Simulation summary

Within r2SCAN+rVV10, amorphous Si$_{3}$N$_{4}$ with NH$_{2}$ and NH (rearranged, 1.7 HCl adsorbed per nm²) (1.16 nm² slab cell) (remark: a rebuilt layer, which a real surface needn't reach; one patch of a glass that a learned potential made) is found to have a ⟨q$_{Bader}$⟩ before modification, surface Si sites taking up 1 added Cl of 3.21 e, a mean QTAIM (Bader) atomic charge of surface Si in the modified surface, 1 added Cl attached of 3.18 e, an average backbond length to N before the modification for surface Si bound to 1 of the added Cl (intact backbonds only) of 1.705 Å and a mean bond distance from surface Si carrying 1 added Cl to its back-bonded N neighbors, intact bonds, after modification of 1.710 Å. N-covered Ni(100) at a coverage of 1.0 N atoms/nm², starting from the clean surface (0.96 nm² slab cell) was studied in r2SCAN+rVV10 (remark: its electronic state is in doubt), where its ⟨q$_{Bader}$⟩ before modification, surface Ni sites taking up 1 added N equals -0.01 e, its mean QTAIM (Bader) atomic charge of surface Ni in the modified surface, 1 added N attached equals 0.20 e, its initial mean bond distance to back-bonded Ni neighbors, intact bonds, for surface Ni that takes up 1 added N equals 2.432 Å and its mean interatomic distance along intact Ni–Ni back bonds in the modified surface, for surface Ni binding 1 added N equals 2.470 Å. Si(111) with top-site Cl termination (one Cl per top Si atom) and 7.8 F per nm² substituted for Cl (1.15 nm² slab cell) was studied in r2SCAN+rVV10, where its ⟨q$_{Bader}$⟩ before modification, surface Si sites taking up 1 added F equals 0.71 e, its mean QTAIM (Bader) atomic charge of surface Si in the modified surface, 1 added F attached equals 0.88 e, its initial mean bond distance to back-bonded Si neighbors, intact bonds, for surface Si that takes up 1 added F equals 2.349 Å and its mean interatomic distance along intact Si–Si back bonds in the modified surface, for surface Si binding 1 added F equals 2.344 Å. an a-HfO$_{2}$ surface prepared with 6.7 OH per nm² and then dosed to an uptake of 6.7 HCl per nm² (1.20 nm² slab cell) was studied in r2SCAN+rVV10 (remark: a rebuilt layer, which a real surface needn't reach; one patch of a glass that a learned potential made), where its ⟨q$_{Bader}$⟩ before modification, surface Hf sites taking up 1 added Cl equals 2.69 e, its mean QTAIM (Bader) atomic charge of surface Hf in the modified surface, 1 added Cl attached equals 2.68 e, its average backbond length to O before the modification for surface Hf bound to 1 of the added Cl (intact backbonds only) equals 2.113 Å and its mean bond distance from surface Hf carrying 1 added Cl to its back-bonded O neighbors, intact bonds, after modification equals 2.142 Å. the initially bare amorphous InGaZnO$_{4}$ surface at an adsorbed HCl coverage of 12.0 nm⁻² (1.16 nm² slab cell) was studied in r2SCAN+rVV10 (remark: a rebuilt layer, which a real surface needn't reach; one patch of a glass that a learned potential made), where its ⟨q$_{Bader}$⟩ before modification, surface O sites taking up 1 added H equals -1.27 e, its mean QTAIM (Bader) atomic charge of surface O in the modified surface, 1 added H attached equals -1.28 e, its mean length of the intact back bonds to Ga, In, Zn before the modification (surface O bonded to 1 H of the added atoms) equals 1.898 Å and its mean length of the intact back bonds to Ga, In, Zn after the modification (surface O bonded to 1 H of the added atoms) equals 1.927 Å. AlN(10-10), with one NH2 on each top Al and one H on each top N, after adsorbing 8.6 HCl per nm² (0.93 nm² cell) was studied in r2SCAN+rVV10, where its mean q$_{Bader}$(N) before modification, lifted surface N bonded to 2 added H atoms equals -1.55 e and its ⟨q$_{Bader}$⟩ after modification, lifted surface N bonded to 2 added H equals -1.14 e. a-TiO$_{2}$(101) (a = anatase), initially bare, with 7.8 O per nm² each replaced by 2 F (1.16 nm² slab cell) was studied in r2SCAN+rVV10 (remark: a rebuilt layer, which a real surface needn't reach), where its mean q$_{Bader}$(Ti) before modification, lifted surface Ti bonded to 6 added F atoms equals 2.33 e and its ⟨q$_{Bader}$⟩ after modification, lifted surface Ti bonded to 6 added F equals 2.48 e. initially clean monoclinic ZrO$_{2}$($\bar{1}$11) with 3.0 O per nm² each replaced by 2 F (1.33 nm² slab cell) was studied in r2SCAN+rVV10, where its ⟨q$_{Bader}$⟩ before modification, surface Zr sites taking up 1 added F equals 2.65 e, its mean QTAIM (Bader) atomic charge of surface Zr in the modified surface, 1 added F attached equals 2.70 e, its average backbond length to O before the modification for surface Zr bound to 1 of the added F (intact backbonds only) equals 2.181 Å and its mean bond distance from surface Zr carrying 1 added F to its back-bonded O neighbors, intact bonds, after modification equals 2.164 Å. restructured a-SiO$_{2}$ terminated by free OH after adsorption of 2.8 HCl molecules per nm² (1.45 nm² slab cell) was studied in r2SCAN+rVV10 (remark: a rebuilt layer, which a real surface needn't reach; one patch of a glass that a learned potential made), where its ⟨q$_{Bader}$⟩ before modification, surface Si sites taking up 1 added Cl equals 3.34 e, its mean QTAIM (Bader) atomic charge of surface Si in the modified surface, 1 added Cl attached equals 3.30 e, its average backbond length to O before the modification for surface Si bound to 1 of the added Cl (intact backbonds only) equals 1.635 Å and its mean bond distance from surface Si carrying 1 added Cl to its back-bonded O neighbors, intact bonds, after modification equals 1.619 Å. Within r2SCAN+rVV10, the reconstructed clean β-Ga$_{2}$O$_{3}$(010) surface after adsorption of 7.3 HBr molecules per nm² (1.37 nm² slab cell) (remark: a rebuilt layer, which a real surface needn't reach) is found to have a ⟨q$_{Bader}$⟩ before modification, surface Ga sites taking up 1 added Br of 1.93 e, a mean QTAIM (Bader) atomic charge of surface Ga in the modified surface, 1 added Br attached of 1.84 e, an average backbond length to O before the modification for surface Ga bound to 1 of the added Br (intact backbonds only) of 1.989 Å and a mean bond distance from surface Ga carrying 1 added Br to its back-bonded O neighbors, intact bonds, after modification of 1.925 Å. Within r2SCAN+rVV10, S-covered Ru(0001) at a coverage of 11.9 S atoms/nm², starting from the clean surface (0.76 nm² slab cell) (remark: a rebuilt layer, which a real surface needn't reach) is found to have a ⟨q$_{Bader}$⟩ before modification, surface Ru sites taking up 1 added S of -0.01 e, a mean QTAIM (Bader) atomic charge of surface Ru in the modified surface, 1 added S attached of 0.15 e, an initial mean bond distance to back-bonded Ru neighbors, intact bonds, for surface Ru that takes up 1 added S of 2.659 Å and a mean interatomic distance along intact Ru–Ru back bonds in the modified surface, for surface Ru binding 1 added S of 2.692 Å. Within r2SCAN+rVV10, fluorinated alpha-Al$_{2}$O$_{3}$(0001) with 15.3 bridging F/nm², following adsorption of 2.9 HF/nm² (1.37 nm² slab cell) (remark: a rebuilt layer, which a real surface needn't reach) is found to have a mean q$_{Bader}$(O) before modification, lifted surface O bonded to 2 added H atoms of -1.72 e, a ⟨q$_{Bader}$⟩ after modification, lifted surface O bonded to 2 added H of -1.31 e, a d$_{avg}$ of uncleaved oxygen–aluminum back bonds before the surface is modified (surface O subsequently raised and coordinated by 2 added H) of 1.919 Å and an O–Al bond length following modification, averaged over the intact back bonds of raised surface O bonded to 2 added H of 1.908 Å.